DFT results

crystal, case, functional, remark, "ΔΔE_TS (covered − clean, each vs. gas phase) [eV]"
reaction Ru(C2H5)Cp(CO)2* → RuCp(CO)2* + C2H5* on Ru(10-15) precovered with 11.8 H per nm², slab area 1.69 × 10⁻¹⁴ cm² per cell, r2SCAN+rVV10//rev-vdW-DF2, the same calculation in rev-vdW-DF2 missed its lab check on clean surfaces' barriers; it binds differently on the clean surface, 0.81
reaction MoCp(CO)2(NO)* + O* → MoCp(CO)(NO)* + CO2* on Mo(110) precovered with 4.6 O per nm², slab area 1.75 × 10⁻¹⁴ cm² per cell, optB88-vdW//rev-vdW-DF2, "the same calculation in rev-vdW-DF2 missed its lab check on clean surfaces' barriers; the barrier may be too high, as the path starts above the reactants' lowest state; the clean surface's cell may differ in width; the clean surface's value is doubtful", 1.17